DFT results

fluorinated m-HfO<sub>2</sub>(001) with 7.6 bridging F/nm², intact adsorbed H2O, adsorbed at a surface density of 0.95 × 10¹⁴ per cm²; r²SCAN on r²SCAN+rVV10 geometries (remark: one of several forms of this termination; the surface is metastable, as it has a lower form); vacuum-level shift upon adsorption (vs. the adsorbate-free surface) -0.46 eV